First-principles data

* bare Mo(110) slab, reaction C5H14NSi* → CH2* + C4H12NSi* at a full inhibitor layer of (dimethylamino)trimethylsilane (bound by SiMe3(NMe2) → SiC5H14N* + ½ H2; 2.0 per nm²), supercell area of 1.54 nm²: r²SCAN+rVV10 Bader charge of the reacting Mo atom at the transition state 0.22 e, Bader charge of the reacting Si atom at the transition state 2.48 e, Bader charge of the reacting C atom at the transition state -1.08 e, Bader charge of the reacting N atom at the transition state -1.44 e
* bare Rh(111) slab, reaction MoCl5 → MoCl4* + Cl* at a full inhibitor layer of butanethiol (bound by BuSH → C4H9S* + ½ H2; 7.0 per nm²), less one molecule per cell,, supercell area of 0.99 nm²: r²SCAN+rVV10 (remark: an inhibitor lifts off the surface, over an unknown barrier; includes a rearrangement of the surface; r2SCAN+rVV10's magnetism here may be an artefact; the inhibitors move aside, over an unknown barrier; the reference layer relaxed to a lower form) Bader charge of the reacting Mo atom at the transition state 1.59 e, Bader charge of the reacting Cl atom at the transition state -0.41 e
* GaN(0001), with OH on three in four of the top Ga atoms and H2O on the rest, reaction O-H* + MoF6 → O-MoF5* + HF, 1.05 nm² cell: r²SCAN+rVV10 (remark: the polar slab has an unscreened field; the slab has a lower form) Bader charge of the reacting Mo atom at the transition state 3.15 e, Bader charge of the reacting F atom at the transition state -0.78 e
* Cu2O(100), 5.6 bridging OH per nm², as native-oxide model for Cu, with O-MoOF3* from MoOF4 + O-H* → O-MoOF3* + HF, reaction MoOF3* + H2 → MoHF3(OH)*, supercell area of 1.43 nm²: r²SCAN+rVV10 (remark: the precursor's own reaction is doubtful) Bader charge of the reacting Mo atom at the transition state 2.57 e, Bader charge of the reacting O atom at the transition state -0.93 e